Calculated properties

We ran r2SCAN on a-Fe0.85B0.15 (remark: a learned potential made the glass) and found that its density is 7.419 g/cm³, its mean coordination is 12.2, its mean bond length is 2.500 Å and its formation energy is 0.0642 eV/atom. We ran r²SCAN+rVV10 on melt-quenched amorphous silicon aluminum oxynitride (Si0.7Al0.3O1.212N0.426) (remark: a learned potential made the glass) and found that its density is 2.728 g/cm³, its Young's modulus is 128 GPa, its mean coordination of the cations is 4.06, its mean bond length is 1.710 Å and its formation energy is -2.45 eV/atom. We ran r²SCAN+rVV10 on melt-quenched amorphous S0.5Ge0.43Sb0.07 (remark: a learned potential made the glass) and found that its density is 3.772 g/cm³, its Young's modulus is 30.5 GPa, its mean coordination is 2.92, its mean bond length is 2.385 Å and its formation energy is -0.163 eV/atom. We ran r²SCAN+rVV10 on melt-quenched amorphous Ti0.47La0.33Hf0.2O1.84 (remark: a learned potential made the glass) and found that its density is 5.805 g/cm³, its Young's modulus is 96.6 GPa, its mean coordination of the cations is 6.16, its mean bond length is 2.185 Å and its formation energy is -3.59 eV/atom. We ran a learned potential on amorphous Ge34As19Sb7S40 and found that its density is 3.894 g/cm³, its number density is 38.90 atoms/nm³ and its mean coordination is 2.942. We ran r²SCAN+rVV10 on melt-quenched amorphous Sb0.4Se0.38S0.22 (remark: a learned potential made the glass) and found that its density is 4.764 g/cm³, its Young's modulus is 17.7 GPa, its mean coordination is 2.52, its mean bond length is 2.588 Å and its formation energy is -0.199 eV/atom. We ran r²SCAN+rVV10 on amorphous Si70Y30 oxynitride with 50% N (remark: a learned potential made the glass) and found that its density is 3.647 g/cm³, its Young's modulus is 132 GPa, its mean coordination of the cations is 4.73, its mean bond length is 1.976 Å and its formation energy is -2.25 eV/atom. We ran r²SCAN+rVV10 on melt-quenched amorphous Se0.48Te0.27Ge0.25 (remark: a learned potential made the glass) and found that its density is 4.559 g/cm³, its Young's modulus is 14.9 GPa, its mean coordination is 2.54, its mean bond length is 2.476 Å and its formation energy is -0.105 eV/atom. We ran a learned potential on melt-quenched amorphous S0.672As0.18Se0.148 and found that its density is 2.738 g/cm³, its number density is 35.31 atoms/nm³ and its mean coordination is 2.178. When melt-quenched amorphous W0.45B0.4Mo0.15 is calculated with r2SCAN (remark: a learned potential made the glass), the density is 13.92 g/cm³, the mean coordination is 11.3, the mean bond length is 2.575 Å and the formation energy is 0.00306 eV/atom. When melt-quenched amorphous S0.387Te0.258As0.24Ge0.115 is calculated with a learned potential, the density is 3.928 g/cm³, the number density is 33.01 atoms/nm³ and the mean coordination is 2.51. When melt-quenched amorphous hafnium lanthanum aluminum oxynitride (Hf0.43La0.29Al0.28O0.787N0.619) is calculated with r²SCAN+rVV10 (remark: a learned potential made the glass), the density is 7.063 g/cm³, the Young's modulus is 116 GPa, the mean coordination of the cations is 5.40, the mean bond length is 2.199 Å and the formation energy is -2.67 eV/atom. When melt-quenched amorphous Al0.88Si0.12Ox is calculated with r²SCAN+rVV10 (remark: a learned potential made the glass), the density is 3.084 g/cm³, the Young's modulus is 148 GPa, the mean coordination of the cations is 4.56, the mean bond length is 1.791 Å and the formation energy is -3.18 eV/atom. We ran r²SCAN+rVV10 on melt-quenched amorphous germanium-selenium (30 at.% Ge and 70 at.% Se) (remark: a learned potential made the glass) and found that its density is 4.052 g/cm³, its Young's modulus is 14.1 GPa, its mean coordination is 2.61, its mean bond length is 2.377 Å and its formation energy is -0.183 eV/atom. We ran a learned potential on melt-quenched amorphous S0.76Ge0.24 and found that its density is 2.241 g/cm³, its number density is 32.29 atoms/nm³ and its mean coordination is 2.487. We ran r²SCAN+rVV10 on melt-quenched amorphous Ta0.5Bi0.45Ge0.05O2.02 (remark: a learned potential made the glass) and found that its density is 7.970 g/cm³, its Young's modulus is 62.8 GPa, its mean coordination of the cations is 5.58, its mean bond length is 2.125 Å and its formation energy is -2.35 eV/atom. When melt-quenched amorphous Se0.63Te0.32Ge0.05 is calculated with r²SCAN+rVV10 (remark: a learned potential made the glass), the density is 4.806 g/cm³, the Young's modulus is 14.6 GPa, the mean coordination is 2.17, the mean bond length is 2.523 Å and the formation energy is 0.0597 eV/atom. When amorphous Ti86Si14 oxide is calculated with r²SCAN+rVV10 (remark: a learned potential made the glass), the density is 3.664 g/cm³, the Young's modulus is 112 GPa, the mean coordination of the cations is 5.33, the mean bond length is 1.908 Å and the formation energy is -3.22 eV/atom. We ran r2SCAN on amorphous Co75B20Cr5 (remark: a learned potential made the glass) and found that its density is 8.222 g/cm³, its mean coordination is 12.2, its mean bond length is 2.411 Å and its formation energy is 0.0580 eV/atom. We ran r²SCAN+rVV10 on amorphous La50Ti31Nb19 oxide (remark: a learned potential made the glass) and found that its density is 5.410 g/cm³, its Young's modulus is 84.8 GPa, its mean coordination of the cations is 6.48, its mean bond length is 2.269 Å and its formation energy is -3.50 eV/atom. When amorphous W52Ir27Si21 is calculated with r2SCAN (remark: a learned potential made the glass), the density is 16.84 g/cm³, the mean coordination is 12.2, the mean bond length is 2.774 Å and the formation energy is -0.0280 eV/atom. We ran r²SCAN+rVV10 on melt-quenched amorphous Pb0.5Ba0.2Te0.3O1.3 (remark: a learned potential made the glass) and found that its density is 6.817 g/cm³, its Young's modulus is 30.0 GPa, its mean coordination of the cations is 4.50, its mean bond length is 2.375 Å and its formation energy is -1.55 eV/atom. When melt-quenched amorphous silicon boron oxynitride (Si0.95B0.05O1.436N0.359) is calculated with r²SCAN+rVV10 (remark: a learned potential made the glass), the density is 2.349 g/cm³, the Young's modulus is 88.1 GPa, the mean coordination of the cations is 3.92, the mean bond length is 1.642 Å and the formation energy is -2.47 eV/atom. We ran r2SCAN on a-Fe0.68Co0.2B0.12 (remark: a learned potential made the glass) and found that its density is 7.701 g/cm³, its mean coordination is 12.5, its mean bond length is 2.511 Å and its formation energy is 0.0417 eV/atom.